According to DFT-LDA, ordered GaTe0.5S0.5 (space group P3m1) (ordered, space group P3m1, 17% unlike pairs) (remark: doubtful: it includes the strain energy of another functional's geometry) has an energy relative to the P63mc ordering of 0.629 meV per atom.